Crystal, System, Method, Remark, Energy change of reaction from isolated reactants to adsorbed products [eV]
chlorinated monoclinic HfO₂(1̄11) slab with a terminal Cl density of 2.3 nm⁻² and a bridging Cl density of 6.9 nm⁻², "reaction Cl* + RuO4 → RuO4Cl* (bound by one of its O in the place of that Cl), surface cell area 1.31 nm²", HSE06-D3(BJ)//r2SCAN+rVV10, not checked against measurements; includes the strain of a crowded layer, 0.65
clean TiN (100) facet, "reaction RuCpEt(CO)2 → Ru(C5H5)Et(CO)* + CO* (RuCpEt(CO)2 = dicarbonyl(cyclopentadienyl)(ethyl)ruthenium) at a full inhibitor layer of bis(dimethylamino)dimethylsilane (bound by SiMe2(NMe2)2 → SiC4H12N* + C2H6N*; 1.1 per nm²), surface cell area 1.78 nm²", r2SCAN+rVV10, not checked against measurements; its electronic state is in doubt, 0.21